Relaxed structures from a DFT study of Au on Ti's site in SrTiO3 (I4/mcm)

They can include metastable forms, forms that only their symmetry keeps from distorting, and reference structures, such as a clean host or a free molecule. Many lattices were held, and may come from another functional. Learned potentials proposed many of the starting structures, and made any amorphous part.

A supercell with the defect (1 Au, 78 O, 26 Sr and 25 Ti atoms, charge -2, net moment 1 μB), relaxed in HSE06:
130
Lattice="11.0356 -5.5178 0 8.2767 8.2767 3.913 -2.7588 2.759 11.7386" pbc="T T T"
O 4.144 -1.38 0.234
Sr 11.027 -2.763 1.938
O 8.158 -2.705 2.012
O 11.261 -0.066 2.037
Sr 2.777 0.002 1.959
Sr 8.275 -0.005 1.968
O 0.224 0.141 1.964
O 5.685 0.082 2.035
O 2.604 2.795 2.01
Sr 5.435 2.759 1.952
O 7.851 2.896 2.287
O 9.686 1.429 3.791
O 15.177 1.468 3.78
O 4.121 4.207 3.8
O 9.693 -4.047 3.866
Ti 8.271 -2.774 3.895
O 4.107 -1.303 3.86
O 9.636 -1.303 3.879
Ti 5.551 0.019 3.897
Ti 11.044 -0.013 3.875
O 4.165 1.453 3.874
Ti 2.73 2.744 3.905
Ti 13.816 2.738 3.902
O 9.639 4.209 3.864
O 15.15 4.198 3.87
Ti 11.078 5.525 3.88
O 9.67 6.973 3.856
Ti 8.271 8.256 3.905
O 12.429 1.402 4.043
Ti 8.293 2.75 3.962
O 12.376 4.168 4.045
Ti 5.525 5.462 3.976
O 6.867 -1.368 4.052
O 12.403 -1.363 4.122
O 1.42 1.422 4.089
O 6.931 6.933 4.053
O 6.912 1.349 4.22
O 6.849 4.196 4.268
Sr 2.759 -0.001 5.843
Sr 16.514 2.763 5.834
O 5.243 5.647 5.836
Sr 11.016 -2.759 5.853
O 8.402 -2.704 5.916
Sr 8.284 -0.018 5.888
Sr 13.758 0.012 5.877
O 10.891 0.077 5.937
Sr 5.505 2.728 5.901
O 2.944 2.834 5.924
Sr 11.087 2.775 5.864
O 13.906 2.806 5.893
Sr 8.316 5.53 5.864
Sr 13.806 5.519 5.861
O 10.874 5.553 5.932
O 5.344 -0.002 5.951
O 8.527 2.74 5.978
O 6.914 7.028 7.502
O 6.926 4.182 7.597
O 1.35 1.481 7.677
O 12.432 4.239 7.733
Ti 8.267 -2.792 7.815
O 6.942 -1.278 7.789
Ti 5.515 -0.023 7.804
Ti 11.011 -0.004 7.809
O 6.873 1.454 7.79
O 12.376 1.476 7.773
Ti 2.742 2.746 7.799
Ti 13.792 2.734 7.849
Ti 8.287 2.761 7.807
O 1.424 4.231 7.769
Ti 5.531 5.484 7.801
Ti 11.062 5.517 7.792
Ti 8.255 8.247 7.769
O 15.109 1.423 7.949
O 15.209 4.165 7.947
O 9.698 -1.35 7.963
O 4.111 1.403 7.973
O 4.175 4.155 8.026
O 9.679 4.169 8.016
O 9.626 6.937 7.954
O 9.632 1.39 8.052
O 5.933 5.77 9.483
O 8.151 -2.718 9.817
Sr 2.783 -0.007 9.78
Sr 8.258 -0.002 9.775
O 11.221 0.028 9.829
O 5.641 0.057 9.844
O 2.532 2.697 9.813
Sr 5.495 2.738 9.784
Sr -0.031 2.767 9.772
Sr 11.036 2.768 9.786
O 8.086 2.854 9.847
O 13.599 2.884 9.789
Sr 2.748 5.528 9.778
Sr 8.351 5.532 9.781
Sr 13.795 5.519 9.772
O 11.184 5.576 9.844
Sr 5.507 8.269 9.752
O 8.096 8.267 9.8
O 4.005 4.093 11.534
O 4.102 7.07 11.521
O 9.622 -1.286 11.623
O 9.706 1.434 11.644
Ti 5.524 -0.002 11.716
Ti 11.003 -0.008 11.697
O 4.143 1.409 11.703
Ti 2.745 2.763 11.693
Ti 8.263 2.76 11.717
O 9.656 4.208 11.693
O 15.133 4.259 11.676
Au 5.539 5.506 11.746
Ti 11.056 5.508 11.735
O 9.727 7.014 11.665
Ti 8.292 8.266 11.699
Ti 13.789 2.741 11.764
O 6.854 -1.378 11.868
O 6.945 1.347 11.875
O 12.436 1.406 11.874
O 1.32 4.129 11.893
O 12.383 4.18 11.91
O 12.468 6.905 11.924
O 6.872 9.695 11.857
O 7.045 6.981 12.025
O 6.974 4.019 12.083
Sr 11.058 2.756 13.695
O 13.982 2.772 13.72
Sr 8.314 5.515 13.715
Sr 13.808 5.499 13.708
O 10.866 5.597 13.738
Sr 5.529 8.245 13.711
O 8.477 8.406 13.758
